a Ge vacancy with added H near the interface of pseudomorphic Si0.5Ge0.5 on Si(001), 3.5 Å into the Si0.5Ge0.5 from interface 1
functional: DFT-HSE06
remark: one site in one model; one charge is only metastable; this method missed its lab check
transition level above valence band of Si0.5Ge0.5 (+1/0): -0.20 eV

amorphous In-Zn oxide (In:Zn = 1:2), O atom (neighbours Zn at 1.96 Å (which has 4 O), Zn at 2.09 Å (4 O), Zn at 2.10 Å (4 O), In at 2.21 Å (5 O); 3.03 Å from the defect) at an O vacancy (charge +2; the missing O was bonded to 4 Zn; nearest metals Zn at 2.0 Å, Zn at 2.4 Å, Zn at 2.8 Å, Zn at 2.8 Å and Zn at 3.1 Å)
functional: r2SCAN with half a core hole
remark: such values missed their lab check; a learned potential made the glass; includes a lasting rearrangement of the glass
shift of the onset of the O K-edge absorption (relative to the same atom without the defect): 0.28 eV
shift of the centroid of the O K-edge absorption (relative to the same atom without the defect): -0.15 eV